Computed values

We ran r2SCAN on monoclinic ZnGePAs(010) (Cc, no. 9) (film thickness 3.9 Å) and found that its theoretical energy gap is 1.34 eV.

We ran HSE06 on orthorhombic Hf$_{2}$ZrTi$_{3}$Sn$_{3}$ (Amm2, no. 38) and found that its theoretical energy gap is 0.00 eV.